{"formula": "InGaZnO4 with an amorphous structure", "case": "O atom (bonded to 1 In and 2 Ga; 3.14 Å from the defect) at an O vacancy (charge +2; the missing O was bonded to 3 In and 1 Ga; nearest metals Ga at 2.1 Å, In at 2.3 Å, In at 2.4 Å, In at 2.5 Å and Zn at 3.1 Å)", "xc": "HSE06 on r2SCAN geometries", "remark": "such values missed their lab check; a learned potential made the glass; includes a lasting rearrangement of the glass", "¹⁷O quadrupolar coupling constant C_Q [MHz]": 5.21}